Calculated properties

Calculations on a two-dimensional crystal of Ge4SeS3 with WC (remark: doubtful: it includes the strain energy of another functional's geometry) yield a mixing energy relative to isostructural GeSe and GeS sheets of 7.067 meV per atom.